DFT results

Ca-deficient perovskite CaTiO3 with 1 Ca-site vacancy and 2 Ca-site Nd per 8 f.u., lowest arrangement found, stress-free, space group Pmm2, pseudocubic axes a ≤ b ≤ c by LDA (remark: not checked against measurements; the perovskite cell's tilts and polarity may come from its cation order; includes local shifts around the defects) -> mean polar off-centring of titanium along the a axis 0.000 Å, average Ti polar off-centering along b 0.000 Å, average polar shift of Ti in the c direction 0.126 Å
perovskite BaTiO3 with 1 substitutional Al_Ti and 1 interstitial H in 8 formula units, lowest arrangement found, stress-free, space group P1, pseudocubic axes a ≤ b ≤ c by LDA (remark: not checked against measurements; includes local shifts around the defects) -> mean polar off-centring of titanium along the a axis 0.008 Å, average Ti polar off-centering along b 0.064 Å, average polar shift of Ti in the c direction 0.110 Å
anatase-type TiO2 with Ti-site co-doping by 3 Sb and 1 Li per 16 formula units, lowest arrangement found, stress-free, space group C2, the ideal anatase cell's axes a ≤ b by LDA (remark: not checked against measurements; includes local shifts around the defects) -> mean polar off-centring of titanium along the a axis 0.006 Å, average Ti polar off-centering along b 0.006 Å, average polar shift of Ti in the c direction 0.000 Å, ionic dipole moment per unit volume from formal charges 0.7 μC/cm²
perovskite (CaTiO3)_8 containing 1 Ca-site La and 1 Ti-site Sc, one quasi-random cell, stress-free, space group P1, pseudocubic axes a ≤ b ≤ c by LDA (remark: not checked against measurements; the perovskite cell's tilts and polarity may come from its cation order; functionals disagree on how polar it is; includes local shifts around the defects) -> mean polar off-centring of titanium along the a axis 0.002 Å, average Ti polar off-centering along b 0.012 Å, average polar shift of Ti in the c direction 0.004 Å
perovskite BaTiO3 with 6 La for Ba and 6 Al for Ti in 8 formula units, one quasi-random cell, stress-free, space group Ama2, pseudocubic axes a ≤ b ≤ c by r2SCAN+rVV10 (remark: not checked against measurements; includes local shifts around the defects) -> mean polar off-centring of titanium along the a axis 0.000 Å, average Ti polar off-centering along b 0.006 Å, average polar shift of Ti in the c direction 0.006 Å, ionic dipole moment per unit volume from formal charges 0.8 μC/cm²
a (001) superlattice of perovskite BaTiO3 and BaSnO3, 2 and 2 cation planes in turn, stress-free, space group Amm2, pseudocubic axes a ≤ b by LDA (remark: not checked against measurements; its symmetry isn't settled) -> mean polar off-centring of titanium along the a axis 0.126 Å, average Ti polar off-centering along b 0.126 Å, average polar shift of Ti in the c direction 0.000 Å, ionic dipole moment per unit volume from formal charges 13.3 μC/cm²